- BNO4 (I-4): GGA-PBEsol bulk modulus B0 121 GPa
- TiAl3-type TaGa3: PET-OMat-S (machine-learned potential) bulk modulus B0 130 GPa
- MoTa2C3 (P-3m1): GGA-PBEsol bulk modulus B0 348 GPa
- CsAu3Te2 (P-3m1): GGA-PBEsol bulk modulus B0 12 GPa
- LiPt (P-6m2): GGA-PBEsol bulk modulus B0 129 GPa
- W2PtAl5 (P4/mmm): GGA-PBEsol bulk modulus B0 173 GPa
- NiWMoAl (F-43m): EAM (force field) bulk modulus B0 144 GPa
- Cu3Ni (P-6m2): PET-OMAD-S (machine-learned potential) bulk modulus B0 168 GPa
- ordered InP0.75As0.25 (P-4m2): PET-OMAD-S (machine-learned potential) bulk modulus B0 62 GPa
- InBN2 (P-4m2), under biaxial strain of -1% in the (001) plane: GGA-PBEsol bulk modulus B0 231 GPa
- Cu2RhPt (P4mm): r²SCAN bulk modulus B0 211 GPa
- LaI3 (P63/m): GGA-PBE bulk modulus B0 14 GPa